First-principles data

r2SCAN+rVV10//rev-vdW-DF2 gives the reaction SiH2I2* → SiH2I* + I* on Si-terminated CoSi2(111) precovered with 3.6 CO per nm² (1.12 nm² cell) (remark: the same calculation in rev-vdW-DF2 missed its lab check on clean surfaces' barriers) an activation barrier from the adsorbed reactant of 0.44 eV, a reverse activation barrier from the separately adsorbed products of 1.45 eV and an energy of the transition state less that on the clean surface, both relative to the gas of 0.16 eV.
r2SCAN+rVV10//rev-vdW-DF2 gives the decomposition SiBr<sub>2</sub>N(CH<sub>3</sub>)<sub>2</sub>* → N(CH<sub>3</sub>)<sub>2</sub>* + SiBr<sub>2</sub>* on MoSi<sub>2</sub>(110) (tetragonal, Mo/Si-terminated) (remark: the same calculation in rev-vdW-DF2 missed its lab check) an activation barrier from the adsorbed reactant of 1.35 eV.
r2SCAN+rVV10//rev-vdW-DF2 predicts that cyclo[C(CH<sub>2</sub>O)CHCHCHCH]* + * → cyclo[C(CH<sub>2</sub>)CHCHCHCH]* + O* over Ir(100) (remark: the same calculation in rev-vdW-DF2 missed its lab check; the barrier may be too low, as DFT didn't follow the whole path) has an activation barrier from the adsorbed reactant of 1.03 eV.
RPBE//rev-vdW-DF2 gives Hf(NH<sub>3</sub>)I<sub>4</sub>(ads) → Hf(NH<sub>2</sub>)I<sub>4</sub>(ads) + H(ads) on HfN(100) with mixed Hf/N termination (remark: a much lower path may exist) an activation barrier from the adsorbed reactant of 1.72 eV.
optB88-vdW//rev-vdW-DF2 predicts that H transfer to the surface (SiH<sub>3</sub>Cl* → SiH<sub>2</sub>Cl* + H*) on the Si-terminated (112) slab of tetragonal WSi<sub>2</sub> with a preadsorbed O layer of 12.9 atoms nm⁻² (cell cross-section 1.24 nm^2) (remark: the same calculation in rev-vdW-DF2 missed its lab check on clean surfaces' barriers; the surface itself rearranges; it may split as it lands; may include a further rebuilding of the surface) has an activation barrier from the adsorbed reactant of 1.30 eV.
rev-vdW-DF2 gives Al(Me-amd)(C<sub>2</sub>H<sub>5</sub>)* → Al(Me-amd)* + C<sub>2</sub>H<sub>5</sub>* on the Al/Ru-terminated RuAl(110) surface (Me-amd: N,N'-dimethylacetamidinate) (remark: this method missed its lab check) an activation barrier from the adsorbed reactant of 0.18 eV.
rev-vdW-DF2 gives MoF<sub>5</sub>* → MoF<sub>4</sub>* + F* on Mo(110) with 10.7 × 10¹⁴ F atoms/cm² present beforehand (cell cross-section 1.12 nm^2) (remark: this method missed its lab check on clean surfaces' barriers; the layer rearranges into a higher form than its reference, and a lower one may exist; an adsorbed state may be short-lived; it may split as it lands; the layer has a lower arrangement that the search missed) an activation barrier from the adsorbed reactant of 0.23 eV.
r2SCAN+rVV10//rev-vdW-DF2 gives the elementary step Si<sub>3</sub>H<sub>8</sub>* → SiH<sub>3</sub>SiH<sub>2</sub>SiH<sub>2</sub>* + H* on the Si termination of Mo<sub>3</sub>Si(110) at 14.8 nm⁻² F precoverage (cell cross-section 1.35 nm^2) (remark: the same calculation in rev-vdW-DF2 missed its lab check on clean surfaces' barriers; the surface itself rearranges; the layer rearranges into a lower form than its reference; it may split as it lands; the layer has a lower arrangement that the search missed; counts from the reactant's rearranged layer; the top may be too high, as its layer is in a higher form than the reactant's; may include a further rebuilding of the surface) an activation barrier from the adsorbed reactant of 0.41 eV.